Relaxed structures from a DFT study of S on Ge's site at the 30° Shockley partial in Ge (Fd-3m)

They can include metastable forms and reference structures, such as a clean host or a free molecule. Learned potentials proposed many of the starting structures, and made any amorphous part.

The defect in the dipole's cell (Ge575S), relaxed in r2SCAN:
576
Lattice="21.4749 -19.7064 0.976 20.3655 19.7064 -0.8394 0 0 16.0607" pbc="T T T"
Ge 12.514 9.42 -0.343
Ge 28.78 10.25 -0.264
Ge 17.23 6.147 -0.164
Ge 26.508 6.958 -0.172
Ge 19.529 9.418 -0.151
Ge 26.481 9.408 -0.188
Ge 14.851 10.242 -0.223
Ge 14.873 12.717 -0.207
Ge 17.287 3.688 -0.091
Ge 24.265 3.683 -0.065
Ge 24.201 6.137 -0.126
Ge 19.552 6.96 -0.132
Ge 21.85 10.234 -0.143
Ge 21.854 12.693 -0.116
Ge 17.216 13.516 -0.129
Ge 24.17 13.513 -0.139
Ge 24.204 15.97 -0.075
Ge 21.96 2.86 -0.044
Ge 17.268 15.977 -0.046
Ge 19.609 16.805 -0.028
Ge 19.766 -0.414 0.093
Ge 15.206 0.406 0.078
Ge 22.069 0.405 0.075
Ge 19.901 -2.869 0.196
Ge 12.939 -0.428 0.159
Ge 12.975 -2.898 0.292
Ge 26.919 -2.864 0.272
S 33.728 -0.669 0.304
Ge 29.319 -6.969 0.417
Ge 31.632 -3.649 0.427
Ge 10.752 -6.299 0.469
Ge 31.651 -6.13 0.512
Ge 10.745 -3.892 0.465
Ge 8.416 -7.024 0.594
Ge 6.14 -2.894 0.706
Ge 34.009 -2.909 0.666
Ge 6.196 -0.409 0.879
Ge 3.936 0.427 0.979
Ge 41.245 -0.428 1.131
Ge 38.945 0.416 1.2
Ge 4.229 2.885 1.207
Ge 6.601 3.686 1.285
Ge 6.649 6.153 1.37
Ge 34.579 3.797 1.562
Ge 34.602 6.23 1.552
Ge 8.999 6.939 1.58
Ge 11.349 10.27 1.635
Ge 13.716 6.136 1.745
Ge 29.977 6.999 1.696
Ge 29.955 9.441 1.71
Ge 9.6 -0.65 1.798
Ge 11.439 2.81 1.755
Ge 32.32 2.937 1.788
Ge 13.76 3.67 1.833
Ge 27.685 6.146 1.822
Ge 16.044 6.962 1.825
Ge 16.03 9.428 1.797
Ge 25.321 10.226 1.827
Ge 25.318 12.676 1.847
Ge 18.47 2.864 1.94
Ge 25.447 2.863 1.94
Ge 20.784 3.681 1.948
Ge 27.744 3.69 1.884
Ge 20.722 6.137 1.885
Ge 23.036 6.954 1.879
Ge 23.009 9.409 1.861
Ge 18.36 10.238 1.852
Ge 18.373 12.7 1.879
Ge 20.7 13.519 1.899
Ge 25.598 0.407 2.03
Ge 20.746 15.978 1.972
Ge 23.07 16.805 1.956
Ge 16.299 -0.418 2.138
Ge 23.288 -0.416 2.068
Ge 30.399 -0.365 2.079
Ge 11.751 0.384 2.139
Ge 18.6 0.409 2.095
Ge 18.748 -16.817 2.206
Ge 21.075 -15.985 2.18
Ge 21.084 -3.686 2.212
Ge 16.43 -2.873 2.229
Ge 23.399 -2.87 2.216
Ge 21.135 -13.526 2.256
Ge 16.538 -12.673 2.314
Ge 23.463 -12.708 2.268
Ge 16.535 -10.226 2.34
Ge 23.485 -10.244 2.299
Ge 18.846 -9.412 2.298
Ge 25.816 -9.43 2.345
Ge 18.824 -6.958 2.283
Ge 25.813 -6.963 2.324
Ge 21.137 -6.142 2.271
Ge 14.136 -3.708 2.297
Ge 28.123 -3.671 2.318
Ge 14.18 -6.162 2.353
Ge 28.145 -6.141 2.402
Ge 9.584 -3.007 2.438
Ge 30.457 -2.817 2.395
Ge 30.494 -10.28 2.509
Ge 11.903 -9.457 2.468
Ge 11.888 -7.018 2.488
Ge 32.834 -6.947 2.562
Ge 7.259 -6.217 2.618
Ge 35.158 -6.088 2.73
Ge 7.279 -3.778 2.658
Ge 32.635 0.642 2.658
Ge 35.199 -3.581 2.798
Ge 7.574 0.376 2.802
Ge 37.565 -2.843 2.917
Ge 2.817 -0.429 2.979
Ge 0.529 0.418 3.036
Ge 37.6 -0.364 3.104
Ge 35.264 0.551 3.341
Ge 7.802 2.823 3.274
Ge 35.685 2.962 3.558
Ge 10.18 6.081 3.624
Ge 33.44 7.021 3.586
Ge 10.176 3.584 3.687
Ge 31.133 3.859 3.739
Ge 31.113 6.273 3.715
Ge 12.515 6.94 3.723
Ge 12.517 9.426 3.672
Ge 28.797 10.237 3.743
Ge 17.225 6.141 3.85
Ge 26.519 6.963 3.834
Ge 26.487 9.415 3.823
Ge 14.845 10.271 3.776
Ge 14.853 12.757 3.782
Ge 14.958 2.854 3.885
Ge 28.902 2.88 3.895
Ge 17.281 3.68 3.925
Ge 24.273 3.68 3.941
Ge 24.213 6.137 3.883
Ge 19.548 6.956 3.882
Ge 19.53 9.415 3.86
Ge 21.851 10.234 3.869
Ge 21.862 12.694 3.893
Ge 17.199 13.545 3.872
Ge 24.181 13.513 3.871
Ge 17.245 16.013 3.948
Ge 24.225 15.972 3.932
Ge 29.026 0.412 3.997
Ge 21.968 2.862 3.965
Ge 19.587 16.819 3.984
Ge 19.813 -0.412 4.091
Ge 26.73 -0.412 4.068
Ge 15.083 0.402 4.125
Ge 22.116 0.407 4.068
Ge 22.212 -16.817 4.175
Ge 17.636 -15.959 4.247
Ge 24.554 -15.987 4.197
Ge 17.605 -3.691 4.236
Ge 24.582 -3.689 4.246
Ge 19.91 -2.867 4.207
Ge 12.774 -0.454 4.236
Ge 17.673 -13.505 4.306
Ge 24.619 -13.526 4.278
Ge 19.989 -12.692 4.275
Ge 26.96 -12.716 4.343
Ge 20.001 -10.234 4.303
Ge 22.321 -9.42 4.304
Ge 15.353 -6.967 4.348
Ge 22.305 -6.961 4.288
Ge 17.66 -6.145 4.292
Ge 24.628 -6.149 4.314
Ge 12.977 -2.901 4.313
Ge 26.904 -2.863 4.283
Ge 13.074 -10.256 4.445
Ge 26.989 -10.245 4.367
Ge 15.375 -9.416 4.359
Ge 29.34 -6.949 4.44
Ge 29.329 -9.433 4.488
Ge 10.705 -6.169 4.491
Ge 31.677 -6.093 4.539
Ge 10.688 -3.707 4.495
Ge 31.693 -3.598 4.475
Ge 8.412 -7.021 4.606
Ge 6.185 -2.927 4.709
Ge 6.396 -0.46 4.823
Ge 34.067 -2.814 4.865
Ge 4.093 0.407 4.936
Ge 41.138 -0.411 5.129
Ge 38.815 0.435 5.178
Ge 32.296 0.674 5.212
Ge 4.253 2.876 5.206
Ge 6.615 3.678 5.278
Ge 34.427 -0.408 5.406
Ge 6.658 6.148 5.373
Ge 34.571 3.849 5.556
Ge 34.587 6.269 5.594
Ge 9.005 6.937 5.589
Ge 32.287 3.046 5.714
Ge 29.95 9.456 5.748
Ge 11.349 10.269 5.652
Ge 11.409 2.792 5.785
Ge 13.707 6.124 5.763
Ge 27.675 6.155 5.842
Ge 16.037 6.96 5.833
Ge 29.964 7.02 5.754
Ge 16.026 9.431 5.796
Ge 25.321 10.222 5.84
Ge 13.744 3.652 5.853
Ge 27.723 3.701 5.89
Ge 20.726 6.136 5.895
Ge 23.039 6.952 5.888
Ge 23.01 9.407 5.872
Ge 18.359 10.241 5.856
Ge 18.373 12.706 5.873
Ge 25.313 12.672 5.867
Ge 20.703 13.521 5.902
Ge 30.233 -0.36 6.026
Ge 18.476 2.863 5.95
Ge 25.432 2.866 5.961
Ge 20.788 3.68 5.958
Ge 20.754 15.982 5.968
Ge 23.081 16.808 5.956
Ge 16.336 -0.419 6.103
Ge 23.264 -0.414 6.103
Ge 18.629 0.409 6.075
Ge 25.564 0.41 6.072
Ge 18.741 -16.812 6.233
Ge 21.073 -15.987 6.201
Ge 21.081 -3.685 6.229
Ge 16.435 -2.874 6.235
Ge 23.394 -2.869 6.232
Ge 21.131 -13.525 6.272
Ge 16.537 -12.665 6.333
Ge 23.459 -12.703 6.286
Ge 23.484 -10.241 6.315
Ge 18.847 -9.407 6.317
Ge 18.822 -6.955 6.304
Ge 25.81 -6.961 6.339
Ge 21.135 -6.14 6.289
Ge 14.142 -3.71 6.317
Ge 28.112 -3.666 6.333
Ge 11.58 0.357 6.261
Ge 16.535 -10.219 6.359
Ge 25.815 -9.427 6.362
Ge 14.185 -6.163 6.361
Ge 28.141 -6.136 6.416
Ge 30.44 -2.803 6.405
Ge 30.497 -10.283 6.523
Ge 11.902 -9.455 6.457
Ge 11.891 -7.02 6.451
Ge 32.841 -6.951 6.585
Ge 7.253 -6.224 6.638
Ge 9.553 -2.999 6.587
Ge 7.258 -3.787 6.705
Ge 35.184 -6.153 6.785
Ge 35.227 -3.682 6.87
Ge 2.868 -0.421 6.913
Ge 7.391 0.412 6.924
Ge 37.584 -2.874 6.96
Ge 0.571 0.421 6.974
Ge 37.752 -0.407 7.242
Ge 9.53 -0.646 7.259
Ge 7.764 2.844 7.306
Ge 35.473 0.472 7.423
Ge 35.662 2.938 7.516
Ge 10.169 6.082 7.642
Ge 33.424 7.05 7.619
Ge 10.156 3.588 7.708
Ge 31.129 6.208 7.742
Ge 12.51 6.934 7.739
Ge 12.518 9.417 7.685
Ge 31.14 3.759 7.763
Ge 26.48 9.411 7.841
Ge 14.858 10.231 7.799
Ge 28.779 10.254 7.763
Ge 14.887 12.699 7.81
Ge 14.974 2.853 7.897
Ge 28.869 2.902 7.909
Ge 17.29 3.687 7.934
Ge 17.232 6.146 7.857
Ge 24.2 6.138 7.901
Ge 19.555 6.959 7.893
Ge 26.506 6.961 7.854
Ge 19.531 9.419 7.869
Ge 21.852 10.234 7.882
Ge 21.854 12.694 7.905
Ge 17.225 13.515 7.89
Ge 24.171 13.513 7.886
Ge 24.205 15.971 7.948
Ge 29.041 0.451 8.014
Ge 21.957 2.861 7.983
Ge 24.26 3.683 7.96
Ge 17.287 15.976 7.962
Ge 19.626 16.807 7.998
Ge 19.769 -0.412 8.117
Ge 26.751 -0.409 8.089
Ge 15.209 0.405 8.107
Ge 22.073 0.406 8.093
Ge 22.231 -16.818 8.182
Ge 24.571 -15.992 8.2
Ge 19.902 -2.867 8.224
Ge 12.941 -0.429 8.19
Ge 17.618 -15.968 8.265
Ge 17.666 -13.511 8.326
Ge 24.626 -13.53 8.285
Ge 19.985 -12.697 8.291
Ge 20 -10.238 8.319
Ge 22.32 -9.422 8.32
Ge 22.305 -6.962 8.303
Ge 17.649 -6.141 8.311
Ge 24.627 -6.148 8.33
Ge 17.597 -3.686 8.254
Ge 24.576 -3.688 8.261
Ge 12.976 -2.899 8.322
Ge 26.897 -2.863 8.3
Ge 26.967 -12.725 8.351
Ge 26.99 -10.253 8.38
Ge 15.367 -9.416 8.379
Ge 15.342 -6.967 8.368
Ge 13.051 -10.217 8.472
Ge 29.327 -9.437 8.501
Ge 29.332 -6.953 8.453
Ge 10.753 -6.3 8.501
Ge 10.745 -3.893 8.496
Ge 31.67 -3.599 8.49
Ge 8.415 -7.021 8.622
Ge 31.666 -6.095 8.551
Ge 6.142 -2.897 8.732
Ge 34.041 -2.828 8.872
Ge 6.19 -0.41 8.898
Ge 3.928 0.427 8.994
Ge 41.314 -0.429 9.132
Ge 39.045 0.422 9.187
Ge 4.228 2.883 9.235
Ge 6.6 3.684 9.313
Ge 34.243 -0.378 9.362
Ge 6.648 6.151 9.399
Ge 34.564 3.789 9.561
Ge 34.586 6.225 9.593
Ge 8.998 6.934 9.609
Ge 29.954 7.034 9.744
Ge 11.35 10.26 9.663
Ge 9.593 -0.651 9.827
Ge 11.438 2.808 9.784
Ge 32.261 3.02 9.786
Ge 13.718 6.131 9.773
Ge 16.039 9.41 9.818
Ge 29.944 9.468 9.752
Ge 13.761 3.666 9.862
Ge 27.714 3.707 9.921
Ge 20.723 6.139 9.915
Ge 27.67 6.161 9.859
Ge 16.049 6.95 9.85
Ge 23.037 6.954 9.91
Ge 23.008 9.409 9.89
Ge 18.366 10.23 9.876
Ge 25.32 10.226 9.858
Ge 18.384 12.69 9.898
Ge 25.315 12.677 9.877
Ge 20.708 13.514 9.926
Ge 18.471 2.866 9.971
Ge 25.424 2.868 9.976
Ge 20.786 3.681 9.98
Ge 20.76 15.972 9.997
Ge 23.081 16.804 9.984
Ge 23.258 -0.416 10.106
Ge 30.093 -0.39 10.081
Ge 18.608 0.412 10.126
Ge 25.551 0.412 10.075
Ge 18.774 -16.812 10.232
Ge 21.093 -15.982 10.208
Ge 21.077 -3.688 10.243
Ge 23.389 -2.871 10.247
Ge 16.304 -0.416 10.168
Ge 11.747 0.382 10.168
Ge 21.143 -13.523 10.284
Ge 23.469 -12.707 10.298
Ge 23.485 -10.246 10.329
Ge 18.843 -9.414 10.33
Ge 18.82 -6.96 10.315
Ge 21.132 -6.144 10.302
Ge 14.137 -3.705 10.329
Ge 28.09 -3.682 10.35
Ge 16.432 -2.872 10.261
Ge 16.53 -12.678 10.351
Ge 16.531 -10.229 10.374
Ge 25.814 -9.433 10.375
Ge 25.803 -6.969 10.354
Ge 14.18 -6.158 10.386
Ge 28.132 -6.148 10.432
Ge 30.41 -2.822 10.424
Ge 32.24 0.657 10.392
Ge 30.495 -10.286 10.537
Ge 11.899 -9.448 10.514
Ge 11.887 -7.011 10.527
Ge 9.582 -3.007 10.468
Ge 32.846 -6.961 10.589
Ge 7.258 -6.218 10.65
Ge 7.276 -3.778 10.689
Ge 35.197 -6.177 10.778
Ge 35.247 -3.712 10.842
Ge 7.562 0.373 10.83
Ge 37.613 -2.903 10.95
Ge 2.835 -0.43 11.007
Ge 0.555 0.416 11.065
Ge 37.91 -0.445 11.165
Ge 35.669 0.413 11.207
Ge 7.798 2.82 11.304
Ge 35.709 2.887 11.495
Ge 33.438 7.006 11.629
Ge 10.172 3.578 11.717
Ge 10.177 6.074 11.653
Ge 12.518 9.411 11.699
Ge 31.107 3.884 11.766
Ge 31.1 6.292 11.752
Ge 12.514 6.928 11.752
Ge 14.859 10.219 11.81
Ge 28.792 10.243 11.789
Ge 14.885 12.683 11.815
Ge 14.958 2.854 11.916
Ge 28.879 2.888 11.921
Ge 17.225 6.14 11.883
Ge 24.209 6.139 11.921
Ge 19.549 6.955 11.914
Ge 26.514 6.968 11.876
Ge 19.53 9.415 11.892
Ge 26.483 9.419 11.86
Ge 21.851 10.233 11.902
Ge 21.862 12.692 11.926
Ge 17.221 13.502 11.907
Ge 24.181 13.513 11.904
Ge 21.965 2.863 12.003
Ge 17.282 3.68 11.957
Ge 24.269 3.683 11.984
Ge 17.283 15.961 11.975
Ge 24.225 15.972 11.966
Ge 19.613 16.803 12.017
Ge 19.812 -0.41 12.132
Ge 26.659 -0.414 12.128
Ge 22.115 0.409 12.117
Ge 28.925 0.418 12.069
Ge 22.219 -16.819 12.208
Ge 24.559 -15.989 12.23
Ge 19.908 -2.867 12.241
Ge 15.085 0.403 12.155
Ge 17.642 -15.979 12.265
Ge 17.677 -13.521 12.334
Ge 24.62 -13.528 12.309
Ge 19.991 -12.7 12.302
Ge 19.998 -10.242 12.333
Ge 22.318 -9.426 12.334
Ge 22.298 -6.967 12.319
Ge 24.619 -6.155 12.345
Ge 17.659 -6.146 12.325
Ge 17.605 -3.692 12.269
Ge 24.567 -3.697 12.278
Ge 12.976 -2.899 12.344
Ge 26.88 -2.865 12.316
Ge 12.773 -0.452 12.266
Ge 26.96 -12.719 12.373
Ge 26.988 -10.249 12.397
Ge 15.373 -9.418 12.393
Ge 15.352 -6.968 12.381
Ge 13.076 -10.266 12.484
Ge 29.328 -9.439 12.515
Ge 29.337 -6.956 12.464
Ge 10.701 -6.164 12.527
Ge 10.685 -3.702 12.528
Ge 31.689 -3.613 12.486
Ge 8.409 -7.016 12.645
Ge 31.676 -6.106 12.555
Ge 6.185 -2.927 12.743
Ge 34.084 -2.871 12.831
Ge 6.391 -0.46 12.86
Ge 32.341 0.622 12.949
Ge 4.087 0.405 12.98
Ge 34.496 -0.441 13.134
Ge 41.224 -0.43 13.191
Ge 38.936 0.407 13.249
Ge 4.251 2.874 13.242
Ge 6.614 3.675 13.31
Ge 6.656 6.145 13.405
Ge 34.601 3.739 13.552
Ge 34.605 6.189 13.606
Ge 9.003 6.931 13.619
Ge 32.305 2.967 13.66
Ge 11.347 10.256 13.676
Ge 11.407 2.792 13.816
Ge 13.705 6.123 13.796
Ge 29.971 7.005 13.805
Ge 16.028 9.42 13.843
Ge 29.953 9.447 13.79
Ge 13.743 3.651 13.884
Ge 27.733 3.696 13.935
Ge 20.724 6.138 13.931
Ge 27.677 6.151 13.881
Ge 16.037 6.952 13.873
Ge 23.036 6.954 13.924
Ge 23.007 9.408 13.908
Ge 18.36 10.232 13.896
Ge 25.318 10.224 13.877
Ge 18.378 12.695 13.921
Ge 25.311 12.673 13.902
Ge 20.706 13.515 13.941
Ge 30.309 -0.369 13.981
Ge 18.474 2.865 13.986
Ge 25.439 2.864 14.002
Ge 20.786 3.682 13.995
Ge 20.757 15.974 14.011
Ge 23.082 16.807 13.994
Ge 16.334 -0.419 14.135
Ge 18.626 0.411 14.112
Ge 21.074 -15.99 14.233
Ge 23.267 -0.415 14.161
Ge 25.571 0.409 14.151
Ge 18.747 -16.827 14.258
Ge 21.132 -13.529 14.303
Ge 23.459 -12.706 14.317
Ge 23.483 -10.244 14.345
Ge 18.843 -9.418 14.347
Ge 18.819 -6.962 14.336
Ge 21.133 -6.145 14.321
Ge 14.141 -3.71 14.348
Ge 21.079 -3.688 14.263
Ge 16.434 -2.874 14.267
Ge 23.393 -2.871 14.269
Ge 11.579 0.358 14.292
Ge 16.536 -12.687 14.358
Ge 16.532 -10.235 14.388
Ge 25.814 -9.43 14.392
Ge 25.809 -6.964 14.366
Ge 14.184 -6.163 14.392
Ge 28.14 -6.141 14.439
Ge 28.108 -3.669 14.352
Ge 30.438 -2.814 14.41
Ge 11.902 -9.458 14.489
Ge 11.89 -7.021 14.482
Ge 30.494 -10.291 14.551
Ge 32.836 -6.969 14.604
Ge 9.551 -2.996 14.62
Ge 7.25 -6.22 14.675
Ge 7.256 -3.784 14.741
Ge 35.193 -6.213 14.787
Ge 35.259 -3.761 14.808
Ge 37.607 -2.933 14.97
Ge 2.873 -0.424 14.973
Ge 7.39 0.412 14.96
Ge 0.577 0.412 15.051
Ge 35.481 0.332 15.221
Ge 9.53 -0.644 15.293
Ge 37.789 -0.475 15.253
Ge 7.765 2.845 15.338
Ge 35.617 2.837 15.574
Ge 33.443 7.016 15.626
Ge 10.156 3.589 15.74
Ge 10.169 6.083 15.674
Ge 31.207 3.659 15.78
Ge 31.165 6.135 15.762
Ge 12.508 6.937 15.771
Ge 14.972 2.854 15.929
Ge 28.911 2.873 15.936
Ge 26.861 -0.408 16.131
Ge 29.21 0.433 16.064
Ge 22.225 -16.822 16.219
Ge 24.566 -15.995 16.235
Ge 17.583 -16.021 16.289
Ge 24.622 -13.533 16.317
Ge 19.972 -12.717 16.319
Ge 19.994 -10.252 16.348
Ge 22.316 -9.428 16.35
Ge 22.307 -6.965 16.333
Ge 17.648 -6.145 16.34
Ge 17.596 -3.689 16.285
Ge 24.59 -3.685 16.292
Ge 17.65 -13.547 16.352
Ge 26.963 -12.73 16.383
Ge 26.985 -10.259 16.41
Ge 15.368 -9.423 16.405
Ge 15.341 -6.973 16.396
Ge 24.633 -6.148 16.36
Ge 13.058 -10.243 16.489
Ge 29.321 -9.448 16.529
